Computed values

* methylated amorphous SiO2 with 2.8 Si-CH3/nm² and 1.4 OH/nm² (model of SiOCH), reaction [C4H11O3Si]* + Ru(tmm)(CO)3 → [C4H11O3Si]Ru(tmm)(CO)2* + CO (Ru(tmm)(CO)3 = tricarbonyl(trimethylenemethane)ruthenium) at a full inhibitor layer of butyltrihydroxysilane (bound by Si(nBu)(OH)3 → SiC4H11O3* + H*; 2.8 per nm²), less one molecule per cell,, 1.45 nm² cell, gas at 10 Pa: transition-state theory on ωB97M-V//r²SCAN+rVV10 (remark: not checked against measurements; an unconfirmed saddle; one patch of a glass that a learned potential made; the slab may have a lower form; with estimated vibrations) Arrhenius parameter E_a for the rate constant from the adsorbed state at 250 °C 1.92 eV, log10(k/s⁻¹) from the adsorbed state at 250 °C -5.4, common logarithm of the rate coefficient for the reverse process (per second) at 250 °C 6.9, log10 of the reaction probability at 250 °C -15.9